Computed values

1. α-Pt2Si, (001)-plane biaxial strain: +1%, cell clamped out of plane: PET-OMAD-S (machine-learned potential) (remark: without LO-TO splitting) highest-frequency Γ mode without LO–TO splitting 313 1/cm
2. hexagonal NiTa2P2 (P63/mmc, no. 194): DFT (PBE) net magnetic moment μ 0.00 Bohr magnetons per atom
3. ordered In0.75Ga0.25Se, two-dimensional crystal, uniaxial ΔL/L0 = +4.8% along the in-plane direction orthogonal to a shortest lattice vector: HSE06@PBE E_vac − E_CBM 4.56 eV
4. orthorhombic TaSiC2 (Pmm2, no. 25): rev-vdW-DF2 E_f 0.43 eV per atom